Task: estimate the HSE06 + SOC result for holes in half-Heusler LiGaSi.
Answer: thermoelectric power at 300 K and a carrier density of 1e+18 cm⁻³ 465 μV/K, thermoelectric power at 300 K and a carrier density of 1e+19 cm⁻³ 274 μV/K, thermoelectric power at 300 K and a carrier density of 1e+20 cm⁻³ 110 μV/K and thermoelectric power at 300 K and a carrier density of 1e+21 cm⁻³ 25 μV/K

Task: estimate the r²SCAN + SOC result for LiBeP (P4/nmm).
Answer: undoped conductivity σ divided by scattering time τ at 900 K 0.00092 ×10¹⁸ per Ω m s

Q: What does r2SCAN give for SrCa3Si2 (Pmc21) (at 600 K)?
A: The size of cubic forces relative to harmonic forces in per cent for classical thermal motion is 24, the four-phonon scattering as a percentage of all scattering of heat-carrying phonons is 16 and the 100 × κ$_{C}$/(κ$_{P}$ + κ$_{C}$) is 30.

Q: What does r2SCAN give for SrGeN2 (I-42d) (remark: without LO-TO splitting)?
A: The highest phonon wavenumber at q = 0 (without LO–TO splitting) is 784 1/cm.